With DFT-r2SCAN, we obtain for the (001) AuInSn surface in C2/m, monoclinic (11.6 Å film) a computed E_g of 0.0 eV.
With DFT-PBEsol, we obtain for the (111) W₃Ag surface in Pm3̄m, cubic (6.9 Å film) a computed E_g of 0.0 eV.
Calculations on In₂AlPAs₂ in Imm2, orthorhombic with DFT-r2SCAN yield a computed E_g of 1.0 eV.
With DFT (LDA), we obtain for the (010) surface of ZrO2 in Pca21 (5.1 Å film) a computed E_g of 3.2 eV. Measurements on ZrO2 (phase not stated) find a band gap of 5.8 eV (gate oxide).